First-principles data

With CAM-B3LYP+SOC, we obtain for Al4PAsSb2 (space group R3m) (+1.2% shear strain between [1-100] and [11-20]) a theoretical E_gap of 3.60 eV.